Computed values

Formula & Case & Theory & Remark & Result \\
\hline
aqueous HO$_2$⁻ oxidation of Si–H in SiH(NH$_2$)$_2$-H, a hydrogen-rich nitride or polysilazane cluster model & 3 extra explicit H2O, [etchant] = 1 M, multistep oxidation pathway & DLPNO-CCSD(T)/CBS//B3LYP-D4 plus ωB97M-V/SMD solvation & this method missed its lab check & G$_{rel}$ of the 3rd intermediate (adduct, T = 25 °C, zero at isolated reactants) -15.4 kJ mol⁻¹; Gibbs energy of the fourth transition state relative to the separated reactants (H-O forms, Si-H breaks, O-O breaks and H transfer, 25 °C) 42.9 kJ/mol; G$_{rel}$ of the product complex (25 °C, reference: infinitely separated reactants) -448.1 kJ mol⁻¹ \\
the aqueous cleavage of the Si-N bond of SiF3-NHSi(OH)3 (a cluster model of silicon nitride) by acid hydrolysis with H3O⁺ & 3 further explicit waters, etchant at 1 mol/L, associative path & PBE0-D3(BJ)/SMD//B3LYP-D4 & this method missed its lab check & G$_{rel}$ of the 3rd intermediate (adduct, T = 25 °C, zero at isolated reactants) 6.1 kJ mol⁻¹; G(TS4) − G(separated reactants) for Si-N cleavage at 25 °C 24.2 kJ mol⁻¹; G$_{rel}$ of the product complex (25 °C, reference: infinitely separated reactants) -28.9 kJ mol⁻¹ \\
H$_3$PO$_4$-mediated splitting of the Al–O bond in the Al(OH)$_2$(H$_2$O)-OSi(OH)$_3$ cluster model of aluminum silicate in aqueous media & explicit solvation by 3 further H2O, 1 mol dm⁻³ etchant, mechanism in which the metal first coordinates the new ligand & LC-ωPBE-D3(BJ)/SMD//B3LYP-D4 & this method missed its lab check; includes the metal's uptake of water; the metal may hold too few waters; forms with a further bridge, which can be much lower, were left out & free energy of intermediate 3 with respect to the isolated reactants at 25 °C (bond not yet cleaved, metal bearing a new group other than water) -33.8 kJ mol⁻¹; G$_{rel}$ of the product complex (25 °C, reference: infinitely separated reactants) -33.1 kJ mol⁻¹ \\
H$_3$PO$_4$-assisted aqueous hydrolysis of the B-N bond in the boron nitride cluster model B(NH$_2$)$_2$-NHB(NH$_2$)$_2$ & 1 M etchant, 3 more waters treated explicitly, associative channel & ωB97M-V/C-PCM//B3LYP-D4 & this method missed its lab check & G$_{rel}$ of the 3rd intermediate (adduct, T = 25 °C, zero at isolated reactants) -30.6 kJ mol⁻¹; relative Gibbs energy of TS4 (3 H transfers, 25 °C, separated reactants taken as zero) 26.9 kJ mol⁻¹; free energy ΔG of the fourth reaction intermediate referenced to infinitely separated reactants (adduct, 25 °C) -23.3 kJ mol⁻¹; Gibbs free energy at 25 °C of the fifth transition structure (breaking B–N bond) referenced to the infinitely separated reactants 17.7 kJ mol⁻¹; G$_{rel}$ of the product complex (25 °C, reference: infinitely separated reactants) -58.2 kJ mol⁻¹ \\
Si-O bond-breaking step in wet etching of Hf silicate by aqueous HF plus H$_3$O⁺ (cluster model SiF$_3$-OHf(OH)$_3$) & 3 additional explicit water molecules, 1 M preassociated etchant, associative pathway & LC-ωPBE-D3(BJ)/SMD//B3LYP-D4 & this method missed its lab check; includes the metal's uptake of water; the metal may hold too few waters; forms with a further bridge, which can be much lower, were left out & G$_{rel}$ of the 3rd intermediate (adduct, T = 25 °C, zero at isolated reactants) -79.4 kJ mol⁻¹; G$_{rel}$ of TS4 (Si-O scission, H transfer, T = 25 °C, isolated reactants as zero) -46.7 kJ mol⁻¹; G$_{rel}$ of the product complex (25 °C, reference: infinitely separated reactants) -67.8 kJ mol⁻¹ \\
H$_3$O⁺-promoted hydrolysis of the Si–N bond of the Si3N4 model cluster Si(NHSiH$_3$)$_2$F-NHSiH$_3$ in water & 1 M etchant, 3 more waters treated explicitly, associative channel & DLPNO-CCSD(T)/CBS//B3LYP-D4 plus ωB97M-V/SMD solvation & this method missed its lab check & G$_{rel}$ of the 3rd intermediate (adduct, T = 25 °C, zero at isolated reactants) 36.2 kJ mol⁻¹; free energy ΔG of the fourth reaction intermediate referenced to infinitely separated reactants (adduct, 25 °C) 7.4 kJ mol⁻¹ \\
attack by H$_2$O$_2$, with retention of its O–O bond, that ruptures the Si–O bond of a SiF$_3$-OSiH$_3$ cluster representing SiO$_2$ in aqueous medium & 1 M etchant, 3 more waters treated explicitly, associative channel & r²SCAN-D4/SMD//B3LYP-D4 & this method missed its lab check & G$_{rel}$ of the 3rd intermediate (adduct, T = 25 °C, zero at isolated reactants) 40.3 kJ mol⁻¹; G(TS4) − G(separated reactants) for Si-O cleavage at 25 °C 50.2 kJ mol⁻¹; G$_{rel}$ of the product complex (25 °C, reference: infinitely separated reactants) 29.4 kJ mol⁻¹ \\
the aqueous oxidation of the Ge-Si bond of Ge(SiH3)(OH)2-SiH3 (a cluster model of SiGe) by H2O2 & no further explicit waters, etchant at 1 mol/L, multistep oxidation & DLPNO-CCSD(T)/CBS//B3LYP-D4 plus ωB97M-V/SMD solvation & this method missed its lab check & relative Gibbs energy of intermediate 3 (separated reactants = 0), bond broken and nothing in its place, 25 °C 33.1 kJ mol⁻¹; Gibbs energy of the fourth transition state relative to the separated reactants (Ge-O forms, O-O breaks and H transfer, 25 °C) 74.7 kJ/mol; G$_{rel}$ of the product complex (25 °C, reference: infinitely separated reactants) -456.2 kJ mol⁻¹ \\
aqueous YCl$_2$(H$_2$O)-OY(OH)$_2$(H$_2$O) + H$_3$PO$_4$ reaction (Y–O cleavage, Y$_2$O$_3$ cluster model) & explicit solvation by 3 further H2O, 1 mol dm⁻³ etchant, mechanism in which the metal first coordinates the new ligand & LC-ωPBE-D3(BJ)/SMD//B3LYP-D4 & this method missed its lab check; includes the metal's uptake of water; the metal may hold too few waters; forms with a further bridge, which can be much lower, were left out & free energy of intermediate 3 with respect to the isolated reactants at 25 °C (bond not yet cleaved, metal bearing a new group other than water) -149.1 kJ mol⁻¹; G(TS4) − G(separated reactants) for Y-O cleavage at 25 °C -142.8 kJ mol⁻¹ \\